Lu₂Cu₂O₅ (space group Pna2₁) / r²SCAN and HSE06 / electronic permittivity: 4.06 / ionic permittivity: 8.06 / refractive index: 2.01 / birefringence: 0.105 / reflectance below the gap: 0.113 / electronic polarisability: 13.5 Å³ per formula unit
Y₂Au₅F₂₁ (space group P2/c) / HSE06 / electronic permittivity: 2.51 / refractive index: 1.58 / birefringence: 0.069 / reflectance below the gap: 0.051 / electronic polarisability: 33.9 Å³ per formula unit
CrON (space group C2/m) / r²SCAN and PBEsol+U / electronic permittivity: 18.0 / ionic permittivity: 5.15 / refractive index: 4.24 / birefringence: 0.981 / reflectance below the gap: 0.382 / electronic polarisability: 5.11 Å³ per formula unit
CaPdPt2O6 (space group Cmmm) / HSE06 / electronic permittivity: 6.84 / refractive index: 2.61 / birefringence: 0.216 / reflectance below the gap: 0.200 / electronic polarisability: 18.6 Å³ per formula unit
magnesium scandium sulfide thiospinel / r2SCAN / electronic permittivity: 5.74 / ionic permittivity: 8.11 / refractive index: 2.40 / birefringence: 0.000 / reflectance below the gap: 0.169 / electronic polarisability: 22.2 Å³ per formula unit
As₂Te₃O₁₁ (space group P1̄) / r²SCAN and r²SCAN+rVV10 / electronic permittivity: 3.97 / ionic permittivity: 12.7 / refractive index: 1.99 / birefringence: 0.350 / reflectance below the gap: 0.110 / electronic polarisability: 27.5 Å³ per formula unit
Rb₂UF₆ (dirubidium uranium hexafluoride) (space group Cmcm) / r²SCAN+U and HSE06 (remark: has imaginary modes) / electronic permittivity: 2.24 / ionic permittivity: 5.81 / refractive index: 1.50 / birefringence: 0.015 / reflectance below the gap: 0.040 / electronic polarisability: 11.1 Å³ per formula unit [observed: Rb2UF6 (phase not stated): refractive index = 1.487 (greatest principal value)]
ScInSnF₆ (space group P3m1) / r²SCAN and r²SCAN+rVV10 / electronic permittivity: 3.11 / refractive index: 1.76 / birefringence: 0.095 / reflectance below the gap: 0.076 / electronic polarisability: 14.7 Å³ per formula unit / highest polar longitudinal frequency: 568 cm-1